Computed values

Q: What does DFT-r2SCAN give for Sr3MoO6 (#14) (+2% equibiaxial strain in (100))?
A: The electron effective mass is 1.07 electron masses.

Task: estimate the MGGAC result for InTeO3H (#2).
Answer: electron effective mass 0.50 electron masses

Q: What does DFT-r2SCAN give for boron phosphide (#136)?
A: The electron effective mass is 0.35 electron masses.
As measured, BP (zincblende, F-43m) has an electron mass of 0.67 m_e (300 K).

Q: What does TPSS give for SrLaAlO4 (I4mm)?
A: The electron effective mass is 0.63 electron masses.